| compound | functional | remark | adatom adsorption energy, E_ads = E(slab+atom) − E(slab) − E(atom) [eV] |
|---|---|---|---|
| single Bi atom adsorbed on clean GaAs(110) | GGA-PBEsol | the same calculation in r2SCAN+rVV10 missed its lab check on metal adatoms | -2.130 |
| one cobalt adatom on a 1×1 commensurate niobium overlayer two atomic layers thick on Mo(110) | GGA-PBEsol | the same calculation in r2SCAN+rVV10 missed its lab check on metal adatoms; functionals disagree on its spin; the added element's arrangement is assumed | -4.965 |
| a single Ni adatom on Au(111) under 1.5% of biaxial tension | GGA-PBEsol | the same calculation in r2SCAN+rVV10 missed its lab check on metal adatoms | -3.622 |
| Cr monomer on Ru(10-10) | RPBE | the same calculation in r2SCAN+rVV10 missed its lab check on metal adatoms; the program warned about an electronic state; the slab's magnetism may be an artefact | -3.194 |
| Hf/TiN(111) (single adatom, 1 ML NH adsorbed at next-layer N sites) | r2SCAN+rVV10 | this method missed its lab check on metal adatoms; the adatom is metastable, as it's lower once it enters or rearranges the surface; it has partly or wholly broken a bond of the surface; an idealized termination | -7.494 |
| single Ag adatom on Cu(111) with both in-plane lattice constants reduced by 3% | r2SCAN+rVV10 | this method missed its lab check on metal adatoms | -2.732 |
| single Au atom adsorbed on clean InAs(110) | r2SCAN+rVV10 | this method missed its lab check on metal adatoms; the adatom is metastable, as it's lower once it enters or rearranges the surface; the program warned about an electronic state | -2.488 |
| Au/1T-PtS2 monolayer (single adatom) | GGA-PBEsol | the same calculation in r2SCAN+rVV10 missed its lab check on metal adatoms | -1.526 |